Simulation summary

With HSE06, we obtain for the Zn2SSe (11-20) surface in R3m, No. 160 (thickness t = 4.0 Å) a calculated minimum direct band gap of 3.671 eV.
With rSCAN, we obtain for the θ-Al2O3 (100) surface (thickness t = 11.5 Å) a calculated minimum direct band gap of 5.286 eV. In experiments on bulk Al2O3 (α, R-3c), the band gap is 8.8 eV (direct).
With PBEsol, we obtain for Al2GaInP4 in Cm, No. 8 a calculated minimum direct band gap of 1.648 eV.
Calculations on Mo3SSe4Te in Cm, No. 8 with PBE+D3(BJ) yield a calculated minimum direct band gap of 1.171 eV.